Computed values

When tetragonal Br<sub>4</sub>CuGa (I-4) is calculated with r2SCAN, the formation enthalpy is -0.9 eV/atom.

When trigonal Al<sub>4</sub>Ga<sub>4</sub>SSe<sub>7</sub> (P3m1) (+3% biaxial strain in the (0001) plane) is calculated with mBEEF, the calculated lowest direct band-gap energy E<sub>dir</sub> is 0.910 eV.

When monoclinic F<sub>5</sub>InMg (C2/c) is calculated with PBEsol (remark: doubtful), the hole effective mass (harmonic mean over directions) is 3.739 m_0.

We ran HSE06+D3(BJ) on trigonal Pt<sub>2</sub>S<sub>10</sub>Ti<sub>2</sub>V (P-3m1) (on the lattice of VSn2Pt2S10) and found that its calculated energy gap is 0.2 eV.